Computed values

formula & space group & case & functional & remark & result \\
\hline
ZnCdAl$_{4}$Se$_{8}$ (zinc cadmium aluminum selenide) & C2 & - & r2SCAN & doubtful & hole effective mass (harmonic mean over directions) 0.582 m_0 \\
HfP$_{2}$S$_{6}$ & Fdd2 & -1% (001) biaxial strain & r2SCAN & - & hole effective mass (harmonic mean over directions) 1.584 m_0; strain-induced change in total energy 0.530 meV per atom; mean in-plane stress σ$_{∥}$ (positive = tensile) -0.233 GPa \\
YGaN$_{2}$ (yttrium gallium nitride) & P3m1 & - & revPBE & doubtful & hole effective mass (harmonic mean over directions) 1.753 m_0 \\
ZrTi$_{3}$O$_{8}$ (zirconium titanium oxide) & Cmmm & -1.6% (010) biaxial strain & GFN1-xTB (tight binding) & - & hole effective mass (harmonic mean over directions) 0.914 m_0; strain-induced change in total energy 6.530 meV per atom; mean in-plane stress σ$_{∥}$ (positive = tensile) -6.966 GPa \\